* Al1 Co1 Ge1 Ru1 (F-43m): r2SCAN electronic DOS at the Fermi energy 0.28 per eV per atom
* CaLa4Y3S8 (R-3m): r2SCAN optical absorption per unit volume of a small spherical particle in water between 400 and 700 nm 49 μm²/μm³, optical absorption per unit volume of a small spherical particle in water between 700 and 1350 nm 9.6 μm²/μm³
* Cu9 Si2 Sr3 (Immm): r2SCAN bulk resistivity times mean free path along the axis where the product is largest 42.3 ×10⁻¹⁶ Ω m²
* Cd1 Li1 Pd1 (P3m1): r2SCAN mean atomic volume 15.8 A^3/atom
* Br2 H1 Sc1 (P6$_{3}$/mmc): r2SCAN+rVV10 shifted to the HSE06 gap refractive index n (λ → ∞) 2.25, high-frequency dielectric constant 5.08, n at 589 nm 2.36, long-wavelength birefringence 0.118, optical anisotropy Δn (589 nm) 0.159, Abbe coefficient 16
* manganoblödite (Na$_{2}$Mn(SO$_{4}$)$_{2}$·4H$_{2}$O): r2SCAN+U modulus of elasticity in shear 20.1 GPa, tensile modulus 51.0 GPa, transverse contraction ratio 0.27, ρ$_{calc}$ 2.40 g/cm3, B 36.5 GPa, elastic anisotropy (universal index) 0.24
* Al1 Lu1 Pd1 (P-62m): r2SCAN modulus of elasticity in shear 28.9 GPa, tensile modulus 79.7 GPa, transverse contraction ratio 0.38, ρ$_{calc}$ 9.03 g/cm3, B 111 GPa, elastic anisotropy (universal index) 4.9
* Bi1 S3 Sc6 (P2$_{1}$/m): r2SCAN n(S 3p) per atom summed over filled states 4.7, occupied S 3p band centre relative to E$_{F}$ -5.59 eV
* Co1 In1 Sn2 Te1 (P4/mmm): r2SCAN+rVV10 R(450 nm) 62 %, R(550 nm) 61 %, R(633 nm) 57 %, R(650 nm) 57 %
* C18H15Cl2NO3 (P-1): r2SCAN+rVV10 CB effective mass m$_{e}$* at 22° from the a* direction 1.3 mₑ, m$_{e}$* at 16° from b 5.2 mₑ
* Am4 Cu4 K2 S9 (C2/m): r2SCAN total magnetic moment per atom 1.26 Bohr magnetons per atom
* Gd1 Na1 O8 S2 (P2$_{1}$/m): r2SCAN S–O nearest-neighbor distance 1.45 Å, Gd–O nearest-neighbor distance 2.31 Å, Na–O nearest-neighbor distance 2.32 Å
* Au1 Ca1 Pt4 (F-43m): r2SCAN real dielectric function ε$_{1}$(633 nm) -4.1, imaginary permittivity ε″ at 633 nm 15
* Fr2 S3 Si1 (C2/m): r2SCAN+rVV10 formation energy per atom -1.31 eV/atom
* Mg3RhAu (Cmcm): r2SCAN Im ε$_{inter}$ at ħω = 0.5 eV 58, Im ε$_{inter}$ at ħω = 0.75 eV 38, Im ε$_{inter}$ at ħω = 1 eV 30, Im ε$_{inter}$ at ħω = 1.25 eV 19, Im ε$_{inter}$ at ħω = 1.5 eV 14, Im ε$_{inter}$ at ħω = 2 eV 11
* LaIrZn (Pnma): r2SCAN Fermi-level DOS projected onto La 5d orbitals (per eV per La atom) 0.58, Fermi-level DOS projected onto La 4f orbitals (per eV per La atom) 0.078, Fermi-level DOS projected onto Ir 5d orbitals (per eV per Ir atom) 0.27, Fermi-level DOS projected onto Zn 3d orbitals (per eV per Zn atom) 0.008